Calculated properties

[r2SCAN] baddeleyite-type HfO2, chromium incorporated on the hafnium sublattice (Cr_{Hf}), charge -1, 3 unpaired electrons: interatomic distance r(Cr–O) to the 4th closest O atom = 2.08 Å, Cr–O stretching force constant for the 4th nearest O atom = 1.3 eV/Å², interatomic distance r(Cr–O) to the 5th closest O atom = 2.15 Å, Cr–O stretching force constant for the 5th nearest O atom = -0.2 eV/Å², interatomic distance r(Cr–O) to the 6th closest O atom = 2.20 Å, Cr–O stretching force constant for the 6th nearest O atom = -1.3 eV/Å²
[optB88-vdW//rev-vdW-DF2] SiCl adsorbed on Si-terminated Mo3Si(110) precovered with 14.8 Si per nm², 1.35 nm² cell (remark: the same calculation in rev-vdW-DF2 missed its lab check on clean surfaces; the layer has a lower arrangement that the search missed): formation energy relative to SiH4(g), HCl(g) and H2(g) = -0.82 eV
[LAK on r²SCAN geometries] melt-quenched amorphous InGaZnO4 (quench rate 3 K/ps), O atom (bonded to 1 In and 3 Zn; to 2 In and 1 Zn without the defect; 2.15 Å from the defect) at an O vacancy with one H 3.6 Å away (charge -1; as H on metal; the missing O was bonded to 2 In and 1 Zn; the metals nearest to the vacant site are Zn at 1.4 Å, Ga at 1.5 Å, In at 2.4 Å, Zn at 2.9 Å and Zn at 3.5 Å) (remark: such values missed their lab check; a learned potential made the glass; metals trap two of the electrons, and in HSE06 such forms are almost never as stable as charge +1): ¹⁷O quadrupole coupling C_Q (eQV_zz/h) = -4.82 MHz
[r²SCAN+rVV10] wurtzite AlN(0001) slab between two WSi2(110) contacts held at equal potential, 8 cation planes thick, tetragonal WSi2 strained to fit the film, abrupt single-domain model, polarized from bottom to top, with one N moved from the film's outermost layer into the electrode at the bottom interface, one per 75 Å², neutral cell, planes counted from the interface that the polarization points away from (remark: not checked against measurements; an electrode reconstructed): electronic density of states D(E_F) in cation layer 1 = 0.0032 per eV per cation, electronic density of states D(E_F) in cation layer 2 = 0.00024 per eV per cation, electronic density of states D(E_F) in cation layer 3 = 2.4e-05 per eV per cation, electronic density of states D(E_F) in cation layer 4 = 7e-06 per eV per cation, electronic density of states D(E_F) in cation layer 5 = 3.2e-05 per eV per cation, electronic density of states D(E_F) in cation layer 6 = 0.00045 per eV per cation
[r²SCAN+rVV10] a-ZrSiO4, one H2 molecule, at one cell's lowest site, centred 2.81 Å from the nearest atom of the undisturbed glass, closest contact H to O 2.61 Å, at rest (remark: a learned potential made the glass): highest harmonic normal-mode frequency of the gas species with the glass network fixed = 4350 cm-1, harmonic wavenumber ν̃ of the 2nd highest guest mode in a rigid glass matrix = 340 cm-1, 3rd largest harmonic wavenumber of the guest species with the host immobilized = 270 cm-1, harmonic vibrational frequency of the guest's 4th highest mode with the glass atoms frozen = 230 cm-1, harmonic vibrational frequency of the guest's 5th highest mode with the glass atoms frozen = 200 cm-1, harmonic vibrational frequency of the guest's 6th highest mode with the glass atoms frozen = 140 cm-1
[HSE06 on r²SCAN geometries] interstitial Au in amorphous HfSiO4, charge 0, mean over cells' lowest sites (remark: not checked against measurements; a learned potential made the glass): solution energy relative to a free Au atom = -0.25 eV
[PBEsol] diffusion of the Ti self-interstitial along the (131) twin boundary in C54 TiSi2, with a the shortest axis and c the longest (remark: not checked against measurements): defect segregation energy with respect to bulk TiSi2 (negative = bound) = -0.95 eV
[HSE06] rhombohedral Bi2Te3 (R-3m, no. 166), silicon incorporated on the bismuth sublattice (Si_{Bi}) (remark: this method missed its lab check): most positive stable charge state = 1 e, lower end of the stable charge-state range = -1 e
[r²SCAN+rVV10] slab model of the antipolar orthorhombic Pbca ZrO2 (211) surface (free-standing, 5 cation layers), indexed on a 10.1 × 5.3 × 5.1 Å cell, with 3 HF taken up on each face per 91 Å² cell (remark: not checked against measurements): average bond length of surface F bonded to 1 cation = 2.02 Å, ⟨q_Bader⟩ for surface F coordinated by 1 cation = -0.76 e, average bond length of 2-fold coordinated surface F = 2.20 Å, average Bader charge of 2-fold coordinated surface F = -0.78 e, average bond length of 3-fold coordinated surface O = 2.15 Å, average Bader charge of 3-fold coordinated surface O = -1.31 e
[PBEsol on r²SCAN+rVV10 geometries] perovskite SrHfO3 with 1 In for Hf and 1 interstitial H in 8 formula units, lowest arrangement found, stress-free, space group P1, pseudocubic axes a ≤ b ≤ c (remark: not checked against measurements): avg. In Born effective charge (BEC, aa component) = 3.62 e, average Z*_bb(In) = 3.68 e, average c-axis Born charge of indium = 3.36 e, avg. O Born effective charge (BEC, aa component) = -2.66 e, average Z*_bb(O) = -2.65 e, average c-axis Born charge of oxygen = -2.62 e
[PBEsol ΔSCF on r²SCAN+rVV10 geometries] (0001)-oriented wurtzite-phase ZnO, surface-hydroxylated to 5.6 bridging OH groups/nm², surface O atom (bonded to 2 H and Zn; donating an H bond to I, donating an H bond to O; 0.6 Å above the adsorbate-free surface's top heavy atom) beside reacted SiH2I2 (split into SiH2 (on O) and 2 × I (on Zn)), coverage 0.92 per nm² (remark: its lab check passed, but had no case like this; the slab has an unscreened polarization field; the slab's own field lowers the top's lines by roughly 0.2 eV against the substrate's; other products may be lower): O 1s binding energy (referenced to the vacuum level of the adsorbate-free surface, calibrated to one measured line) = 536.33 eV, O 1s BE shift from the substrate signal = 2.81 eV
[rev-vdW-DF2] 6-layer stack of BN in Ab Bc Ab Ca Bc Ca stacking, sites lettered from the bottom, anions in capitals (remark: not checked against measurements): vertical distance between the adjacent surface atomic planes of layers 1 and 2, counted from the bottom = 3.272 Å, vertical distance between the adjacent surface atomic planes of layers 2 and 3, counted from the bottom = 3.261 Å, vertical distance between the adjacent surface atomic planes of layers 3 and 4, counted from the bottom = 3.260 Å, vertical distance between the adjacent surface atomic planes of layers 4 and 5, counted from the bottom = 3.258 Å, vertical distance between the adjacent surface atomic planes of layers 5 and 6, counted from the bottom = 3.269 Å
[PBEsol on HSE06 geometries] Si, chromium-zinc pair (Cr_{i}–Zn_{Si}), charge 0, spin 2, about Cs symmetry, nucleus: Si with 4 Si at 2.33 to 2.41 Å and 1 Cr at 2.55 Å, 2.55 Å from the atom with the most spin: N↑ − N↓ in the atom's Voronoi cell = 0.085 electrons
[r2SCAN] α-Ga2O3 (R-3c, no. 167), nickel at an interstitial site (Ni_{i}), charge +2, 2 unpaired electrons: on-site force constant of Ni along the softest direction = 17.3 eV/Å², on-site IFC of Ni (intermediate axis) = 17.3 eV/Å², maximum principal value of the onsite force-constant tensor Φ_ii of the nickel atom = 24.1 eV/Å²
[r²SCAN+rVV10] clean Ir(111), band of the rock of CH3 bonded to Si (the highest in wavenumber of 3 such; 3 modes per cell) at the reacting site before the step Cl* + SiMe3* → SiMe3Cl (earlier: SiMe3Cl dissociates at its bond to Cl), 1.0 nm² cell (remark: not checked against measurements): surface-normal component of the infrared intensity per cell = 62 km/mol
[r2SCAN] Y-doped antipolar orthorhombic Pbca HfO2 with 6.25% Y on the cation sites and 1.56% charge-compensating O vacancies on the O sites, clamped to the polar phase's (001) plane at -3% biaxial strain, in its own lowest orientation, one quasi-random Hf30Y2O63 cell (remark: not checked against measurements): ΔE relative to the polar Pca2_1 film = -79.9 meV per formula unit